At the DFT-LDA level, half-Heusler MgCuSb in F-43m shows a lowest optical phonon at the zone centre (negative if imaginary) of 171.8 cm⁻¹.
At the r2SCAN meta-GGA level, rhombohedral KNbO3 in R3m shows a calculated band gap of 2.58 eV.